DFT results

Within r2SCAN meta-GGA, the (11-21) surface of Fe3Ta2Ge (P6_3/mmc) is found to have a surface energy σ of 2.60 J/m2.

K3Ta7O19 (P63/m) was studied in r2SCAN+rVV10, where its formation enthalpy equals -2.82 eV/atom.